HfF4(100) with one added HfF4 unit, added Hf atom (originally bonded to 6 F) carrying 2 I (the surface has 2 F fewer), 1.52 nm² cell; r2SCAN+rVV10; Bader charge of the Hf atom: 2.62 e; total Bader charge of the ligands: -0.98 e; outward displacement of the Hf atom: 0.27 Å; length of the Hf atom's shortest bond to the surface: 2.05 Å; number of the Hf atom's remaining bonds to the surface: 3